First-principles data

formula; space group; system; theory; remark; result
Ru(0001), with a quarter layer of O in hcp hollows (2×2); -; "C atom (in C9H15Pt; bonded to H, 2 C and Pt; one of 4 alike) of the adsorbed product of the step Pt(MeCp)Me3 → C9H15Pt* + H* (Pt(MeCp)Me3 dissociates at a C-H bond of the ring's methyl), coverage 0.99 per nm²"; r²SCAN+rVV10; the product may have lower forms; "bond distance R(C–H) 1.08 Å; smallest bonded C–C distance 1.41 Å; d_max(C–C) 1.43 Å; bond distance R(C–Pt) 2.33 Å; perpendicular height above the outermost heavy atom of the adsorbate-free substrate 2.3 Å"
amorphous InGaZnO4 (cooled at 3 K/ps); -; O atom (bonded to 2 In and 2 Ga at 2.01 to 2.34 Å), defect-free, quenched sample 8; r²SCAN; "such values missed their lab check; a learned potential made the glass"; "¹⁷O NMR quadrupolar coupling parameter C_Q -1.77 MHz; EFG asymmetry parameter η 0.61"
NiSi; Pnma, orthorhombic; MnP-type structure, axes b < a < c, in compression along [100], other stresses relaxed; r²SCAN; -; "deformation energy (0.8% compressive strain) 0.4 meV atom⁻¹; deformation energy (2% compressive strain) 2.9 meV atom⁻¹; deformation energy (4% compressive strain) 11.4 meV atom⁻¹; deformation energy (6% compressive strain) 27.4 meV atom⁻¹; deformation energy (8% compressive strain) 53.2 meV atom⁻¹; deformation energy (10% compressive strain) 88.1 meV atom⁻¹"
Pca2₁ Hf0.5Zr0.5O2 with 6.25% Al on cation sites, compensated by vacancies on 1.56% of O sites; -; (001) film at -2% biaxial strain, one quasi-random Hf15Zr15Al2O63 cell, single domain, axis 1 the long one and 3 along the polarization as counted from fluorite; DFT-LDA; not checked against measurements; "elastic constant C44 76 GPa; elastic constant C55 82 GPa; elastic constant C66 127 GPa"
pair of neutral Mg and Hg atoms in vacuum; -; lowest electronic state found, spin-unrestricted; scalar-relativistic CCSD(T); unlike r2SCAN's; "net number of unpaired electrons at 0.8 Å 0.00; net number of unpaired electrons at 1.4 Å 0.00; net number of unpaired electrons at 1.5 Å 0.00"
Ge; -; point defect Re_Ge, in the growth that favours it most, with chemical potentials relative to the elements of 0 eV for Re and 0 eV for Ge; r²SCAN with HSE06 band edges; "an unsure finite-size correction; not checked against measurements"; "E_f(q = -1, E_F = E_VBM) 3.05 eV; E_f(q = -2, E_F = E_VBM) 4.06 eV; E_f(q = -3, E_F = E_VBM) 5.22 eV; E_form (E_F at midgap) 2.67 eV"
AbC-AbC-stacked parallel ZrSe2 bilayer; -; sites lettered from the bottom, anions in capitals; HSE06 on r²SCAN+rVV10 geometries; not checked against measurements; "zone-center VBM energy with the top-side vacuum level set to zero -6.162 eV; VBM weight on layer 1 from the bottom 50 %; VBM weight on layer 2 from the bottom 50 %; E_CBM at M w.r.t. the vacuum above the top surface -5.047 eV; wavefunction weight on layer 1 from the bottom at the conduction band edge E_c 50 %; wavefunction weight on layer 2 from the bottom at the conduction band edge E_c 50 %"
MgO; Fm-3m; vacancy of O next to a vacancy of O, charge +1, spin 1/2, about D2h symmetry, nucleus: O with 6 Mg at 2.09 to 2.13 Å, 2.09 Å from the atom with the most spin, mean of 8 alike; r²SCAN on HSE06 geometries; in a test radical the isotropic part was over 25% off the all-electron value; "a_iso(¹⁷O) -10.7 MHz; ¹⁷O anisotropic hfi parameter (A∥ − a)/2 -2.41 MHz"
a-TiO2 with an OH site density of 4.1 sites/nm²; -; "tetrakis(dimethylamido)hafnium adsorbed on a full inhibitor layer of butanethiol (bound by BuSH + OH* → C4H9S* + H2O; 2.7 per nm²), less one molecule per cell,, 1.46 nm² cell"; HSE06-D3(BJ)//r²SCAN+rVV10; "not checked against measurements; one patch of a glass that a learned potential made"; non-dissociative adsorption energy (negative if bound) -2.00 eV
non-defect In-O bond near the interface of a-InGaZnO4 covered by a-Al2O3; -; 3.3 Å into the amorphous InGaZnO4 from interface 2, total charge 0, reaction: In-O + H2 → In-H + H-O; r²SCAN+rVV10; "one path at one site in one model; may include a change elsewhere in the stack; not checked against measurements"; ΔE‡ (forward) 1.00 eV
α-quartz SiO2; P3221; Zr migration by the interstitial mechanism, path: the lowest for long-range travel along one line, charge +2; GGA-PBEsol; "the supercell may bias an open shell's anisotropy; not checked against measurements"; "∂E_m/∂ε_biax in the (001) plane, tensile strain positive -40 meV/%; minimum strain derivative of the migration barrier over orientations, uniaxial stress along [100] (tensile strain positive) -38 meV/%; highest change in migration barrier per unit tensile strain over all orientations, uniaxial stress along [100] 10 meV/%"
p(2×2) asymmetric-dimer reconstruction of clean Si(100); -; "C atom (bonded to 3 H and C; one of 2 alike) of intact adsorbed acetone, coverage 0.85 per nm²"; PBEsol ΔSCF on r²SCAN+rVV10 geometries; not checked against measurements; core-level C 1s binding-energy shift (relative to C bonded to 3 H and C in gaseous acetone) -1.70 eV